r2SCAN meta-GGA predicts that InGaZnO<sub>4</sub> (R3m) doped with fluorine to 4.9×10²⁰ atoms/cm³ (1% of the oxygen sites) (Ga and Zn each in their own layers, supercell of neutral dopants, 3m dopant site with 1 Ga and 3 Zn nearest neighbors, lattice constants from undoped r2SCAN, SOC not included) (remark: the same calculation in HSE06 missed its lab check; another form is close in energy, and other methods may prefer it) has a height of the Fermi level above the valence band top of 2.526 eV, an absorption-edge blueshift of 0.784 eV, a m*<sub>opt</sub> (electrons) of 0.355 m_0 and a bare free-carrier plasmon energy of 1.38 eV.